First-principles data

Compound & Case & Method & Remark & Result \\
\hline
amorphous HfO2 bearing 6.7 fluorine atoms per square nanometer & N atom (bonded to N) of intact adsorbed N2O, surface coverage 0.84 nm⁻² & r²SCAN ΔSCF on r²SCAN+rVV10 geometries & not checked against measurements; one small patch, and a learned potential made the glass; the surface is metastable, as it has a lower form & ΔBE_initial(N 1s) vs N bonded to N in gas-phase N2O 1.36 eV \\
bare Rh(111) & N atom (bonded to 2 C and Hf) of intact adsorbed HfCp(NMe2)3, coverage 1.01 per nm² & r²SCAN ΔSCF on r²SCAN+rVV10 geometries & not checked against measurements; partly dissociated, with a bond stretched by over 18% & initial-state part of the N 1s shift (relative to N bonded to 2 C and Hf in gaseous HfCp(NMe2)3, a mean over 3 such atoms, after adding the adsorbate-free surface's work function) 1.93 eV \\
Al2O3/Al0.25Ga0.75N(0001) interface & N atom (bonded to 2 Al at 1.89 to 2.15 Å and 2 Ga at 1.94 to 1.96 Å; 3.2 Å from the defect's centre; 0.8 Å into the Al0.25Ga0.75N from the interface at the N face (000-1) of Al0.25Ga0.75N) at an N dangling bond (backed by three Al) (charge 0; spin moment 1 μB; 1.3 Å into the Al0.25Ga0.75N from the interface at the N face (000-1) of Al0.25Ga0.75N) in a stack & PBEsol ΔSCF on HSE06 geometries & atoms' shifts narrowly missed their lab check; one small model of the interface; the glass has partly ordered & ΔE_init(N 1s) relative to the mean binding energy inside defect-free Al0.25Ga0.75N -0.43 eV; core-hole relaxation part of the N 1s chemical shift with respect to the mean line inside the defect-free Al0.25Ga0.75N 0.02 eV \\